low-density amorphous InGaZnO<sub>4</sub> (5.53 g/cm³), O atom (bonded to 1 In and 2 Zn; 3.83 Å from the defect) at interstitial H (charge +1; as a hydroxyl; nearest metals Zn at 2.4 Å, Ga at 2.6 Å, Ga at 2.6 Å, In at 3.1 Å and Zn at 3.2 Å) by r2SCAN meta-GGA (remark: such values missed their lab check; a learned potential made the glass) → quadrupole coupling C_Q of ¹⁷O 4.35 MHz, field-gradient asymmetry η 0.48